Crystal; Space group; System; Functional; Remark; Result
Ca2Hg; Pnma; r2SCAN structure, axes b < a < c; r2SCAN; -; "areal ballistic conductance for transport normal to the (001) plane 0.249 ×10¹⁵ S/m²; areal ballistic conductance for transport normal to the (100) plane 0.263 ×10¹⁵ S/m²; areal ballistic conductance for transport normal to the (010) plane 0.437 ×10¹⁵ S/m²; areal ballistic conductance for transport normal to the (110) plane 0.402 ×10¹⁵ S/m²; areal ballistic conductance for transport normal to the (101) plane 0.262 ×10¹⁵ S/m²; areal ballistic conductance for transport normal to the (011) plane 0.412 ×10¹⁵ S/m²"
zincblende aluminum arsenide; F-43m; Mg-on-Al substitution, charge -1, no free-carrier scattering, 1e20 defects/cm³; r2SCAN + T-matrix and Boltzmann transport; "this method missed its lab check on dopants that give free carriers; the defect's scattering is probably a little low"; "average inverse relaxation time for phonon-defect scattering at 0.5 THz (force-constant change ΔK only) 0.0082 ns⁻¹; average inverse relaxation time for phonon-defect scattering at 1 THz (force-constant change ΔK only) 0.15 ns⁻¹; average inverse relaxation time for phonon-defect scattering at 1.5 THz (force-constant change ΔK only) 1.0 ns⁻¹; average inverse relaxation time for phonon-defect scattering at 2 THz (force-constant change ΔK only) 8.8 ns⁻¹; average inverse relaxation time for phonon-defect scattering at 3 THz (force-constant change ΔK only) 57 ns⁻¹; average inverse relaxation time for phonon-defect scattering at 4 THz (force-constant change ΔK only) 31 ns⁻¹"
iridium oxide; P4₂/mnm; -; r2SCAN+rVV10//rev-vdW-DF2; not checked against measurements; harmonic formation enthalpy at 298 K relative to solid Ir and gaseous O₂ at 1 bar -0.974 eV atom⁻¹
aqueous reaction H2O2 + H14OSi9 (SMILES O[Si]12[SiH2][SiH]3[SiH2][SiH]([SiH2][SiH]1[SiH2]3)[SiH2]2) → H2O + H14O2Si9 (SMILES O[Si]12O[SiH]3[SiH2][SiH]([SiH2][SiH]([SiH2]3)[SiH2]1)[SiH2]2); -; undissociated molecules at 1 mol/L in pure water, no explicit solvent; PBE0-D3(BJ)/SMD//B3LYP-D4; checked against only a few measurements; ΔG at 25 °C -480.5 kJ mol⁻¹
free-standing 2H-phase MoTe₂ monolayer with one Te atom replaced by O₂; -; -; HSE06; "may be a broken-symmetry spin state; such sites, shapes and spins missed their lab check"; total spin moment, charge state -1 1 μB
N at the fcc Ir Σ7 (321)[-111] symmetric tilt GB; -; one solute atom per 0.83 nm²; r2SCAN; this method missed its lab check; E_seg,min (from a bulk Ir interstitial site, negative if bound) -1.08 eV
the reaction Sc(Me-amd)Cp2* → Sc(cyclo[CCHCHCHCH])(Me-amd)(Cp)* + H* on Al/Sc-terminated Al3Sc(111); -; Me-amd: N,N'-dimethylacetamidinate; harmonic transition-state theory on RPBE//rev-vdW-DF2; "a lower path, on which other bonds change too, may exist; the reactant is unbound in this method, so this means little"; "lg(k_fwd/s⁻¹) at 200 °C 0.9; lg(k_fwd/s⁻¹) at 300 °C 3.1; lg(k_fwd/s⁻¹) at 400 °C 4.7"
CH₃N(CH₂)CH₂CH₂N(CH₃)CH₃ adsorbate on the Co/Si-terminated CoSi(100) facet; -; -; RPBE//rev-vdW-DF2; the same calculation in rev-vdW-DF2 missed its lab check; energy of formation from CH₄(g), NH₃(g) and H₂(g) 7.43 eV
AlN(0001) with adsorbed H; -; "reaction NH3(g) + H* → NH2* + H2(g) (exchange with a surface group; the molecule's H atom bonds to the surface group's H atom, and the rest of the molecule stays on the surface) at a surface Al atom, H on three top atoms in four, 1.00 nm² cell"; ωB97M-V//r2SCAN+rVV10; not checked against measurements; "adsorption energy before reaction (negative if bound) -2.73 eV; energy change on going from the separated reactants to the separated products -1.50 eV; E(adsorbed products) − E(separated reactants), before desorption -1.90 eV; energy cost of desorbing the gaseous product from the surface 0.40 eV"
fcc Rh bicrystal boundary of asymmetric tilt type, 49.1° about [111], plane pair (0 1 -1)/(-4 5 -1); -; -; PBEsol; not checked against measurements; grain boundary energy 1.7 J/m^2
amorphous Ta₂O₅ network; -; one H2 molecule, at one cell's lowest site, centred 3.15 Å from the nearest atom of the undisturbed glass, closest contact H to O 2.85 Å, at rest; r2SCAN+rVV10; a learned potential made the glass; "highest harmonic frequency of the guest (host atoms fixed) 4330 1/cm; 2nd highest harmonic eigenfrequency of the guest with the glass immobilised 220 1/cm; 3rd highest harmonic frequency of the guest (host atoms fixed) 210 1/cm; 4th highest harmonic vibrational wavenumber of the guest in the rigid glass 130 1/cm"
an isolated pair of neutral Ni and Re atoms; -; lowest electronic state found, the interaction energy over the bare nuclei's repulsion; scalar-relativistic r2SCAN; not checked against measurements; "screening function φ(0.8 Å) 0.0107; screening function φ(0.9 Å) 0.00696"